CuSe₂(010) grown on Sc₂S₃(001) by r2SCAN+rVV10 -> minimum interfacial distance 2.41 Å, interface dipole barrier 0.35 eV
Pm-3m TbHg(111) on P63/m Ca5P3O12F(0001) by r2SCAN+rVV10 (remark: this method failed a lab check: work of separation) -> work of interfacial separation 1.24 J/m^2
ZnO(000-1) covered by Pt₃Zn by DFT-r2SCAN -> interface energy 1.43 J/m^2
largely disordered RhZr/a-ZrO₂, with 4.5 interfacial O atoms per nm² by DFT-r2SCAN (remark: a learned potential made the glass) -> vacuum work function of the electrode cleaved from the insulator 4.072 eV